| formula | case | method | remark | result |
|---|---|---|---|---|
| non-crystalline Si40N40O20 | O_i center, mean across sites | HSE06 hybrid DFT | this method missed its lab check in oxides; a learned potential made the glass; only 3 of 6 sites gave a value | vertical level above valence band (charge +1 to 0) 1.74 eV; vertical level below conduction band (charge +1 to 0) 3.08 eV |
| amorphous InGaZnO4 | Pb on Ga's site, mean over sites | HSE06 hybrid DFT | this method missed its lab check; a learned potential made the glass; often inside a band | vertical level above valence band (charge 0 to -1) 2.79 eV; vertical level below conduction band (charge 0 to -1) -0.10 eV |